Simulation summary

CdHgMg4Se6 in P1, #1; DFT-PBEsol; E_mix (ref. Mg2CdSe3 and Mg2HgSe3, both Cc) 0.124 meV per atom